Calculated properties

Compound  System  Method  Remark  Electron energy at the peak of the ionization cross section [eV]
gaseous SnF  name: tin monofluoride  binary-encounter-Bethe (BEB) theory on G0W0 levels//ωB97X-D3(BJ)  not checked against measurements  66